Calculated properties

- NaF(100) [Fm-3m] with a CaO(100) [Fm-3m] overlayer: r2SCAN+rVV10 ideal work of separation 0.286 J/m2, shortest nearest-neighbor distance across the interface 2.65 angstrom, interface dipole 0.392 eV
- SrAgP(10-10) [P63/mmc] on top of FeAs2(101) [Pnnm]: r2SCAN+rVV10 with HSE06 band edges ΔEv (SrAgP relative to FeAs2) 0.297 eV, ΔEc (SrAgP relative to FeAs2) -0.0842 eV
- Fm-3m Co2MnSi(110) on Fm-3m HoAs(100): r2SCAN+rVV10 ideal work of separation 1.98 J/m2, shortest nearest-neighbor distance across the interface 2.42 angstrom, work function difference (Co2MnSi minus HoAs) 0.789 eV
- β-gallia-structured Ga2O3(010)–Bi(0001) interface: r2SCAN+rVV10 interfacial spacing d 2.43 angstrom
- Al0.3125Ga0.6875As0.6875P0.3125/In0.5Al0.5As0.25P0.75 heterojunction, strained to In0.5Al0.5As0.25P0.75 (001): HSE06 + spin-orbit coupling ΔEv (Al0.3125Ga0.6875As0.6875P0.3125 relative to In0.5Al0.5As0.25P0.75) 0.436 eV, calculated energy gap of Al0.3125Ga0.6875As0.6875P0.3125 1.70 eV, calculated energy gap of In0.5Al0.5As0.25P0.75 2.10 eV
- Ge(110) with a Ca overlayer: r2SCAN with HSE06 band edges electron barrier height 0.561 eV, hole barrier height 0.0918 eV
- InGaSb2(112) [P-4m2] [zincblende (110)] with a Fe3Al2Si4(010) [Cmcm] overlayer: r2SCAN+rVV10 (remark: this method failed a lab check: work of separation) ideal work of separation 1.67 J/m2
- InAlP (In fraction 0.625)/InAlAs (In fraction 0.875) heterojunction, strained to InP (001): HSE06 + spin-orbit coupling ΔEc (In0.875Al0.125As relative to In0.625Al0.375P) -0.795 eV, ΔEv (In0.625Al0.375P relative to In0.875Al0.125As) -0.542 eV, calculated energy gap of In0.625Al0.375P 1.94 eV, calculated energy gap of In0.875Al0.125As 0.600 eV
- SiGe (Ge fraction 0.53125)/SiGe (Ge fraction 0.28125) heterojunction, strained to Si0.75Ge0.25 (001): HSE06 + spin-orbit coupling ΔEc (Si0.71875Ge0.28125 relative to Si0.46875Ge0.53125) -0.118 eV, ΔEv (Si0.46875Ge0.53125 relative to Si0.71875Ge0.28125) 0.255 eV, calculated energy gap of Si0.46875Ge0.53125 0.879 eV, calculated energy gap of Si0.71875Ge0.28125 1.02 eV
- TaB2(0001) [P6/mmm]/RuGa2(001) [Fddd] Schottky contact: r2SCAN+rVV10 with HSE06 band edges (remark: this method failed a lab check: a barrier's change between two metals on one substrate) electron barrier height 0.648 eV, hole barrier height -0.0588 eV
- Fm-3m Cu(111) on P63/mmc Zr3Al3C5(0001): r2SCAN+rVV10 ideal work of separation 2.97 J/m2, shortest nearest-neighbor distance across the interface 2.43 angstrom, work function difference (Cu minus Zr3Al3C5) 2.12 eV
- CuI(111)A [F-43m] with a TmAu(111) [Pm-3m] overlayer, fit 2: r2SCAN+rVV10 shortest nearest-neighbor distance across the interface 2.43 angstrom, interface dipole -1.35 eV
- La4Ti3O12(0001) [R-3] with a HfS2(0001) [P-3m1] overlayer: r2SCAN+rVV10 ideal work of separation 0.389 J/m2, shortest nearest-neighbor distance across the interface 3.14 angstrom, interface dipole 0.300 eV
- CaF2(110) [Fm-3m] with a Si(110) [Fd-3m] overlayer, fit 2: r2SCAN+rVV10 ideal work of separation 0.896 J/m2, shortest nearest-neighbor distance across the interface 1.79 angstrom, interface dipole 3.51 eV
- InS(010) [Pnnm] with a NbSb2(20-1) [C2/m] overlayer: r2SCAN+rVV10 shortest nearest-neighbor distance across the interface 2.48 angstrom, interface dipole -0.952 eV
- Sc2O2S(0001) [P63/mmc] with a SiC(111)A [F-43m] overlayer, fit 2: r2SCAN+rVV10 ideal work of separation 3.93 J/m2, shortest nearest-neighbor distance across the interface 1.71 angstrom, interface dipole -0.0204 eV
- rhombohedral BaZr(BO3)2 (space group R-3c): r²SCAN heat of formation -3.18 eV/atom
- Sc2Te3(001) [Fddd] with a Co2MnSn(110) [Fm-3m] overlayer: r2SCAN+rVV10 (remark: this method failed a lab check: work of separation) ideal work of separation 1.81 J/m2
- single-layer WSSe (Se side down) contacted by TiS2: r2SCAN+rVV10 ideal work of separation (unrelaxed) 0.297 J/m2, height of the monolayer above the substrate surface 3.38 angstrom, WF of the contact 5.94 eV, vacuum level with the sheet relative to that without it 0.0202 eV
- VN(100) [Fm-3m] with a TiAl(110) [P4/mmm] overlayer: r2SCAN+rVV10 ideal work of separation 3.28 J/m2, shortest nearest-neighbor distance across the interface 1.98 angstrom, work function difference (TiAl minus VN) 0.265 eV
- GdGaO3(100) [Pnma] on top of La2Hf2O7(110) [Fd-3m]: r2SCAN+rVV10 with HSE06 band edges (remark: 4f levels left out) ΔEv (GdGaO3 relative to La2Hf2O7) -0.815 eV, ΔEc (GdGaO3 relative to La2Hf2O7) -0.896 eV
- WTe2(001) [Pmn21] with a Mg(10-10) [P63/mmc] overlayer: r2SCAN+rVV10 ideal work of separation 0.569 J/m2, shortest nearest-neighbor distance across the interface 2.85 angstrom, work function difference (Mg minus WTe2) -1.02 eV
- CdS(11-20) [P63mc] on top of Ta2O5(111) [C2/c]: r2SCAN+rVV10 with HSE06 band edges ΔEv (CdS relative to Ta2O5) 1.42 eV, ΔEc (CdS relative to Ta2O5) -1.07 eV
- AgLaOS(103) [P4/nmm] with a NiB(111) [Cmcm] overlayer: r2SCAN+rVV10 (remark: this method failed a lab check: work of separation) ideal work of separation 1.75 J/m2